Task: estimate the r²SCAN+U result for BaCoSi2O6 (C2/c).
Answer: crystallographic density D_x 4.67 g/cm³ and energy relative to the most stable decomposition products 37 meV/atom

Q: What does r2SCAN give for tetragonal ScNb₂Si₂ (I4/mmm)?
A: The crystallographic density D_x is 5.33 g/cm³, the energy relative to the most stable decomposition products is 179 meV/atom, the E_coh per atom is 5.86 eV per atom and the density of states at the Fermi level is 0.34 per eV per atom.

Q: What does PBE give for monoclinic Gd₄Cu₂S₇ (C2/m)?
A: The crystallographic density D_x is 5.75 g/cm³, the energy relative to the most stable decomposition products is 48 meV/atom and the E_coh per atom is 4.95 eV per atom.

Task: estimate the r²SCAN+U result for RbFeF4 (I-42m).
Answer: crystallographic density D_x 2.97 g/cm³ and energy relative to the most stable decomposition products 140 meV/atom